Simulation summary

BeSi₃As₂ [Cmc2₁], hydrogen interstitial by the study of a defect in HSE06 (with r2SCAN's lattice and size correction) -> defect's donor level by HSE06, below the conduction-band bottom 0.83 eV, defect's acceptor level by HSE06, above the valence-band top 0.47 eV, defect's deepest level by HSE06, from the nearer band edge 0.47 eV, formation energy of interstitial H⁺ at the valence-band top, from H2 gas, by HSE06 1.55 eV
Cs2MnAl(CN)6 [Fm-3m], interstitial H by the study of a defect in HSE06 (with r2SCAN+rVV10's lattice and size correction) -> defect's donor level by HSE06, below the conduction-band bottom 2.74 eV, defect's acceptor level by HSE06, above the valence-band top 1.75 eV, defect's deepest level by HSE06, from the nearer band edge 1.75 eV, formation energy of interstitial H⁺ at the valence-band top, from H2 gas, by HSE06 0.90 eV
chalcopyrite BeSiAs₂ [I4̄2d], hydrogen interstitial by the study of a defect in HSE06 (with r2SCAN's lattice and size correction) -> defect's donor level by HSE06, below the conduction-band bottom 0.75 eV, defect's acceptor level by HSE06, above the valence-band top 0.90 eV, defect's deepest level by HSE06, from the nearer band edge 0.75 eV, formation energy of interstitial H⁺ at the valence-band top, from H2 gas, by HSE06 1.30 eV
α-lithium aluminate, vacant oxygen site by the study of a defect in HSE06 (on r2SCAN's structures) -> defect's donor level by HSE06, below the conduction-band bottom 4.35 eV, defect's acceptor level by HSE06, above the valence-band top 8.07 eV, defect's deepest level by HSE06, from the nearer band edge 4.07 eV
layered lithium niobite, hydrogen interstitial by the study of a defect in HSE06 (with r2SCAN's lattice and size correction) -> defect's donor level by HSE06, below the conduction-band bottom 0.80 eV, defect's acceptor level by HSE06, above the valence-band top 1.95 eV, defect's deepest level by HSE06, from the nearer band edge 0.80 eV, formation energy of interstitial H⁺ at the valence-band top, from H2 gas, by HSE06 1.79 eV
ZnAl6As4Se4 [Pm], Be on Al's site by the study of a defect in HSE06 (with r2SCAN+rVV10's lattice and size correction) -> defect's donor level by HSE06, below the conduction-band bottom 2.07 eV, defect's acceptor level by HSE06, above the valence-band top 0.43 eV, defect's deepest level by HSE06, from the nearer band edge 0.43 eV